Computed values

crystal; symmetry; case; functional; result
C3 O2 Zr6(110) surface; C2/m; 14.1 Å thick; BEEF-vdW; calculated bandgap 0.00 eV
ruthenium diselenide; C2/m; freestanding sheet, 2 monolayers; SG4; electron affinity χ 4.33 eV
Cs2Ni3S4; P63/mmc; -; DFT-r2SCAN; "calculated largest eigenvalue gap in the neighborhood of the Fermi level 1.144 eV; calculated ε(lowest unoccupied) − ε(highest occupied) 1.144 eV"
AlB2-type vanadium diboride; -; ruthenium substitutional on vanadium (Ru_{V}), on 1 of 8 sublattice sites; DFT-PBEsol; density of states N(E) averaged over approximately E_F ± 0.4 eV 0.460 states/eV per atom